Computed values

Compound  Space group  Case  Functional  Remark  Result
Ag2W2O7  P-1  -  PBEsol+U  -  theoretical maximum gap around the Fermi energy 1.424 eV; theoretical occupied-unoccupied gap 1.424 eV
ScTl2BiSe4  P2/m  neutral Bi-on-Tl antisite (site 1 of 2), 32-atom cell  HSE06  doubtful  theoretical maximum gap around the Fermi energy 0.362 eV